Simulation summary

compound; case; functional; Ga 4p character of the excess-electron orbital in the relaxed anion [%]; RMS orbital radius of the additional electron in the relaxed negative ion [Å]
gaseous GaCl(AsH3); name: (arsine)chlorogallium; ωB97M-V//ωB97X-D3(BJ); 88; 2.5